| formula | space group | case | theory | remark | result |
|---|---|---|---|---|---|
| Ba2In2O5 | Ima2 | P substituting for O (site 2 of 3), 1 in 20 | r²SCAN | - | net spin magnetisation per cell 1 μB; largest local magnetic moment (spin contribution) 0.472 μB |
| Be2Ge2PSb2As | P1 | - | MACE-MPA-0+D3(BJ) (machine-learned potential) | - | polycrystalline transverse sound velocity 2.579 km/s; θD from elastic constants 309.6 K |
| Ag2BeI4 | I-42m, #121 | (101)-oriented surface, film thickness 5.6 Å | HSE06+BSE | - | ground-state direct-exciton binding energy 1.266 eV; energy of the lowest optically active exciton 2.719 eV |
| PdMo2V3 | P4/mmm, #123 | point defect Ti_V (next to 4 Mo, 4 Pd and 6 V), 1-in-12 replacement | r²SCAN | - | a 3.084 Å; cell length c 9.109 Å; average bond length at the dopant site (14 nearest neighbors) 2.863 Å; relative variation of the volume per atom 0.726 % |
| RhNiCuZn | F-43m | (110) surface, 8.2 Å film | DFT-LDA | - | total magnetic moment per atom 0.13 μB per atom |
| Mn2YB2 | I4/mmm, #139 | - | rVV10 | doubtful: it includes the strain energy of another functional's geometry | formation enthalpy -0.32 eV atom⁻¹ |
| ordered BaIn3.5Al0.5 | C222, #21 | point defect Pb_In (site 1 of 5), 1-in-21 replacement | BLYP | - | N(E) within ~0.4 eV of EF 0.329 states/eV per atom |
| RuPS | P21/c | (100) surface, 5.3 Å film | DFT-LDA | - | ionization energy 5.16 eV |
| GaSn2CuO4 | C2/m, #12 | neutral point defect V_O (next to 1 Cu, 2 Ga and 1 Sn), 32-atom cell, μi = μi(pure element) | HSE | doubtful: it includes the strain energy of another functional's geometry | formation enthalpy 4.05 eV |
| CuCo3Nb2 | R-3m, #166 | neutral point defect V_Cu, 24-atom cell, μi = μi(pure element) | GGA-PBEsol | - | formation enthalpy 1.72 eV |
| Sr2Rh3PtGa4 | P-4m2 | neutral Rh vacancy (5-fold site), 30-atom cell | HSE | - | N(E) within ~0.4 eV of EF 0.344 states/eV per atom |
| ordered Ta0.25Nb0.75N | Pmm2, #25 | - | GGA-PBEsol | - | formation enthalpy -1.34 eV atom⁻¹ |
| AlMoTiC | P6_3mc, #186 | (11-20)-oriented surface, film thickness 7.5 Å | r²SCAN | - | computed band gap Eg 0.00 eV |
| ScHf3N4 | Pm-3m | - | r²SCAN | - | a 4.505 Å; mass density 11.56 g/cm³; average distance from each atom to its closest neighbor 2.253 Å; average distance d_avg from Hf to the 6 nearest atoms 2.253 Å |
| Bi8AuNi3 | R-3, #148 | (0001)-oriented surface, film thickness 11.2 Å | HSE | doubtful: the cells may differ in a second way, such as a distortion that only some of them made, so their differences needn't come from the stated change | N(E) within ~0.2 eV of EF 0.475 states/eV per atom |
| PdSnTeSe3 | P21 | - | MS-B86bl | doubtful: it includes the strain energy of another functional's geometry | ΔH_mix relative to PdSnSe4 (P21/c) and PdSnTe4 (P21/c) -14.65 meV atom⁻¹ |
| Pb4S2SeTe | R-3m | - | MACE-MPA-0 (machine-learned potential) | - | V/N 30.0 Å³ per atom |
| Zr5Sb3 | P63/mcm | neutral Zr vacancy (5-fold site), 32-atom cell, Zr-rich | HSE | doubtful: it includes the strain energy of another functional's geometry | formation enthalpy 1.16 eV |
| Pt2NiAgCu8 | P2/m | - | GGA-PBEsol | - | N(E) within ~0.4 eV of EF 0.587 states/eV per atom |
| Ni6Fe | R-3, #148 | (11-20)-oriented surface, film thickness 9.8 Å | HSE | - | computed band gap Eg 0.00 eV |
| B2 MnNi | Pm-3m, #221 | - | HSE | - | N(E) within ~0.4 eV of EF 0.124 states/eV per atom; degree of spin polarisation around EF 98.00 %; largest local magnetic moment (spin contribution) 4.071 μB |
| In5Ti2 | P4/mbm, #127 | point defect Ta_Ti, 1-in-8 replacement | r2SCAN+rVV10 | - | N(E) within ~0.4 eV of EF 0.568 states/eV per atom |
| PtRh8 | I4/mmm, #139 | (100)-oriented surface, film thickness 8.1 Å | HSE | doubtful: it includes the strain energy of another functional's geometry | surface energy γ 2.50 J/m^2 |
| Zn6Ag3Au2 | - | film with its surfaces parallel to the (001) planes, ca. 10 Å thick, in the ordered crystal's own setting | HISS | doubtful | N(E) within ~0.2 eV of EF 0.229 states/eV per atom |